Simulation summary

With r²SCAN, we obtain for Ti6PdCd (Pm-3) an electron-phonon coupling constant λ of 0.593 and an electrons' mean free path at 300 K of 2.119 nm.
Calculations on Pt2CuLi (Pmmm) with r²SCAN yield an electron-phonon coupling constant λ of 0.394 and an electrons' mean free path at 300 K of 8.406 nm.
With GGA-PBEsol, we obtain for orthorhombic Ba3Ca (Pmm2, #25) (remark: doubtful) an electron-phonon coupling constant λ of 0.328 and an electrons' mean free path at 300 K of 3.656 nm.
With GGA-PBEsol, we obtain for La2Ni2Zn (Immm) an electron-phonon coupling constant λ of 0.737 and an electrons' mean free path at 300 K of 2.491 nm.
Calculations on orthorhombic NbW (Cmme, #67) with GGA-PBEsol yield an electron-phonon coupling constant λ of 0.322 and an electrons' mean free path at 300 K of 12.15 nm.
With r²SCAN, we obtain for orthorhombic Ti2Al3 (Fdd2, #43) an electron-phonon coupling constant λ of 0.246 and an electrons' mean free path at 300 K of 6.765 nm.
Calculations on orthorhombic ZrV2C2 (Immm, #71) (on the lattice of ZrTa2C2) with r²SCAN yield an electron-phonon coupling constant λ of 0.273 and an electrons' mean free path at 300 K of 6.760 nm.
Calculations on cubic ZrRu2In (Fm-3m, #225) with r²SCAN (remark: doubtful: two programs disagree under PBEsol) yield an electron-phonon coupling constant λ of 0.442.
Calculations on monoclinic La4SiSeS2 (P2/m, #10) (on the lattice of Y4SiSeS2) with r²SCAN yield an electron-phonon coupling constant λ of 0.265 and an electrons' mean free path at 300 K of 10.27 nm.
With r²SCAN, we obtain for monoclinic Ti4SiSn (C2/m, #12) an electron-phonon coupling constant λ of 0.407 and an electrons' mean free path at 300 K of 3.474 nm.
Calculations on TiRu3B (Pm-3m) with r²SCAN yield an electron-phonon coupling constant λ of 0.296 and an electrons' mean free path at 300 K of 9.377 nm.
With r²SCAN, we obtain for orthorhombic HfTiSi (Ima2, #46) an electron-phonon coupling constant λ of 0.248 and an electrons' mean free path at 300 K of 9.221 nm.
Calculations on cubic WSi (P213, #198) with r²SCAN yield an electron-phonon coupling constant λ of 1.125 and an electrons' mean free path at 300 K of 1.572 nm.
With r²SCAN, we obtain for monoclinic MoTaNb2W4 (C2/m, #12) an electron-phonon coupling constant λ of 0.231 and an electrons' mean free path at 300 K of 18.53 nm.
Calculations on monoclinic NbTi3Si2Ge2 (Pm, #6) with r²SCAN yield an electron-phonon coupling constant λ of 0.363 and an electrons' mean free path at 300 K of 5.352 nm.
Calculations on orthorhombic Zr4C3N (Cmmm, #65) with GGA-PBEsol yield an electron-phonon coupling constant λ of 0.352 and an electrons' mean free path at 300 K of 11.16 nm.
Calculations on HfTaAl (Ima2) (on the lattice of HfTaGa) with r²SCAN yield an electron-phonon coupling constant λ of 0.387 and an electrons' mean free path at 300 K of 5.855 nm.
With r²SCAN, we obtain for orthorhombic Zr2NbMoN4 (Pmm2, #25) an electron-phonon coupling constant λ of 0.669 and an electrons' mean free path at 300 K of 2.894 nm.
Calculations on WRuIrRh (Pmmm) (on the lattice of WRuIrCo) with r²SCAN yield an electron-phonon coupling constant λ of 0.250 and an electrons' mean free path at 300 K of 16.95 nm.
Calculations on cubic MgTaZn2 (Fm-3m, #225) with r²SCAN yield an electron-phonon coupling constant λ of 0.855 and an electrons' mean free path at 300 K of 2.181 nm.
With GGA-PBEsol, we obtain for cubic Sr2Ir (Fm-3m, #225) an electron-phonon coupling constant λ of 0.394 and an electrons' mean free path at 300 K of 5.058 nm.
Calculations on orthorhombic TiTaW6 (Amm2, #38) with r²SCAN yield an electron-phonon coupling constant λ of 0.236 and an electrons' mean free path at 300 K of 16.04 nm.
With GGA-PBEsol, we obtain for B1 HfN an electron-phonon coupling constant λ of 0.715 and an electrons' mean free path at 300 K of 6.032 nm.
Calculations on alpha-Ti (P63/mmc, #194) (+0.5% biaxial strain in the (10-10) plane) with GGA-PBEsol yield an electron-phonon coupling constant λ of 0.606 and an electrons' mean free path at 300 K of 2.609 nm. In the lab, unstrained Ti (P63/mmc) shows an electron–phonon coupling constant of 0.38 (by McMillan's formula, from Tc and Debye temperature, mu* = 0.13).
Calculations on tetragonal TiMoCu (P4/nmm, #129) (+1.5% biaxial strain in the (100) plane, other dimensions held) with r²SCAN yield an electron-phonon coupling constant λ of 0.268 and an electrons' mean free path at 300 K of 9.407 nm.
With GGA-PBEsol, we obtain for pyrite-type SiP2 (Pa-3, #205) an electron-phonon coupling constant λ of 0.176 and an electrons' mean free path at 300 K of 20.86 nm.
With r²SCAN, we obtain for orthorhombic HfTa3C4 (Cmmm, #65) an electron-phonon coupling constant λ of 0.786 and an electrons' mean free path at 300 K of 4.363 nm.
Calculations on cubic HfPdCu4 (F-43m, #216) with r²SCAN yield an electron-phonon coupling constant λ of 0.153 and an electrons' mean free path at 300 K of 13.69 nm.
With r²SCAN, we obtain for HfPd2 (Fddd) an electron-phonon coupling constant λ of 0.114 and an electrons' mean free path at 300 K of 23.69 nm.
With GGA-PBEsol, we obtain for orthorhombic NbRuIrMo (Pmmm, #47) (on the lattice of NbRuIrCo) an electron-phonon coupling constant λ of 0.713 and an electrons' mean free path at 300 K of 5.515 nm.
Calculations on orthorhombic Mo2Pt3Ag3 (Amm2, #38) with GGA-PBEsol (remark: doubtful) yield an electron-phonon coupling constant λ of 0.663 and an electrons' mean free path at 300 K of 1.360 nm.
Calculations on orthorhombic Sr2InSi (Amm2, #38) with GGA-PBEsol (remark: doubtful) yield an electron-phonon coupling constant λ of 0.206 and an electrons' mean free path at 300 K of 7.070 nm.